Calculated properties

| crystal | symmetry | system | functional | remark | energy relative to the Pm-3m structure [meV/atom] |
|---|---|---|---|---|---|
| Ti3In | Pmmn | - | LDA (VWN) | doubtful: it includes the strain energy of another functional's geometry | 2.74 |
| cubic KTaO3 | - | P4mm symmetry prior to optimization | BEEF-vdW | doubtful: the cell's symmetry or starting geometry may have kept it from a lower structure | 0.00 |
| Cu3Ge | P63/mmc | - | HSE | doubtful: it includes the strain energy of another functional's geometry | -15.38 |
| tetragonal Pd3Au | I4/mmm | - | GGA-PBEsol | - | 0.91 |
| PtPd3 | P-6m2 | - | HISS | doubtful: it includes the strain energy of another functional's geometry | 21.54 |
| hexagonal PtCu3 | P6_3/mmc | - | EAM (force field) | - | 1.96 |
| orthorhombic RhPt3 | Pmmm | - | HSEsol | doubtful: it includes the strain energy of another functional's geometry | -13.12 |
| hexagonal VZn3 | P6_3/mmc | - | vdW-DF-cx | doubtful: it includes the strain energy of another functional's geometry | 84.23 |
| orthorhombic Sc3GaO | Pmmm | - | HISS | doubtful: it includes the strain energy of another functional's geometry | 53.12 |